## tetragonal AlGaCu2Se4 in I-4
r²SCANh results
computed least direct gap: 1.71 eV
density: 5.17 g/cm³